compound	space group	case	method	remark	result
3R-molybdenum(IV) selenide	-	sheet, 4 monolayers	rev-vdW-DF2	doubtful	ionization energy 5.1 eV
orthorhombic Cu2LiNaO2	Immm, No. 71	-	HSE06+D4	doubtful: it includes the strain energy of another functional's geometry	energy of mixing from LiCuO and NaCuO in the I4/mmm structure 53.63 meV/atom